We ran r2SCAN on ZrAu₅Sb (P4/mmm, #123) (on the lattice of ZrPt5Sb) and found that its average DOS within approximately ±0.2 eV of the Fermi level is 0.459 states/eV per atom.